Simulation summary

compound, system, theory, remark, result
uncharged 180° domain wall in an NbOI2-type monolayer of NbOBr2, "at +4% strain along the metal-oxygen chain axis with the other axis held, started between two pairs of chains, two walls per 4 cells", r2SCAN+rVV10, "not checked against measurements; the wall may be at a saddle, and functionals differ widely", wall line energy γDW (negative values indicate a preference for stripes) 0.73 meV/Å; wall width (from the steepest gradient between rows) 4.0 Å; maximum polar displacement between domain walls normalized to the single-domain value 1
uncharged 180° domain wall in an NbOI2-type monolayer of NbOI2, "at +2% strain along the metal-oxygen chain axis with the other axis held, started within a pair of chains, two walls per 2 cells", DFT (LDA), "not checked against measurements; the wall may be at a saddle, and functionals differ widely", wall line energy γDW (negative values indicate a preference for stripes) 0.43 meV/Å; maximum polar displacement between domain walls normalized to the single-domain value 0.97
uncharged 180° domain wall in an SnS-type monolayer of SnSe, "at +4% strain along the armchair axis with the other axis held, started on a row with an upper metal, two walls per 10 cells", DFT (LDA), "not checked against measurements; the walls overlap; the wall may be at a saddle, and functionals differ widely", wall line energy γDW (negative values indicate a preference for stripes) 14.87 meV/Å; maximum polar displacement between domain walls normalized to the single-domain value 0.80
uncharged 180° domain wall in an NbOI2-type monolayer of NbOCl2, "at +2% strain along the metal-oxygen chain axis with the other axis held, started within a pair of chains, two walls per 4 cells", r2SCAN+rVV10, "not checked against measurements; the wall may be at a saddle, and functionals differ widely", wall line energy γDW (negative values indicate a preference for stripes) 1.65 meV/Å; wall width (from the steepest gradient between rows) 3.0 Å; maximum polar displacement between domain walls normalized to the single-domain value 1
uncharged 180° domain wall in a CuInP2S6-type monolayer of CuInP2S6, "at +2% biaxial strain, started between two rows of mobile ions, two walls per 4 cells", r2SCAN+rVV10, "not checked against measurements; the wall may be at a saddle, and functionals differ widely", wall line energy γDW (negative values indicate a preference for stripes) -12.79 meV/Å; wall width (from the steepest gradient between rows) 5.4 Å; maximum polar displacement between domain walls normalized to the single-domain value 1.02